* N₂H₄ adsorbed on dehydrated a-SiO₂ with strained, exposed Si sites and a free OH density of 1.4 nm⁻², coverage 0.69 per nm², intact: r2SCAN+rVV10 (remark: one small patch, and a learned potential made the glass; the surface is metastable, as it has a lower form) shortest N(adsorbate)-Si(surface) bond length 1.90 angstrom, largest N-N bond length change, adsorbed minus free molecule 0.030 angstrom, largest Δd(N-H) on adsorption 0.010 angstrom
* vacuum-separated HfO₂ (001) slab containing 8 cation planes and constructed from the non-centrosymmetric orthorhombic structure (space group Pca2_1), polar axis c, 1×2 cell, with 1 × (O²⁻ added on the positive face and O²⁻ taken off on the negative face) per 52 Å² cell: one-shot HSE06 on r2SCAN+rVV10 orbitals and geometries (remark: this method missed its lab check; the k-mesh can miss a band edge) ionization energy (IE) from the bulk VBM at the face with positive polarization charge 8.43 eV, ionization energy from the bulk VBM at the negative polar surface 8.43 eV